Simulation summary

We ran PBEsol on trigonal CoRh [P-3m1] and found that its average volume per atom is 12 Å³ per atom. We ran r2SCAN on a (100) slab of tetragonal ordered Mg0.25Zn0.75O [I4/mmm] (6.4-Å-thick slab) and found that its valence band maximum below the vacuum level is 4.9 eV. When a (100) slab of tetragonal Sn2Mg2Ba [P4/nmm] (7.3-Å-thick slab) is calculated with HSE06 (remark: doubtful: it includes the strain energy of another functional's geometry), the surface formation energy is 0.7 J/m2. We ran r2SCAN on a (10-10) slab of trigonal Zr6CO2 [P-31m] (19.5-Å-thick slab) and found that its surface formation energy is 1.7 J/m2.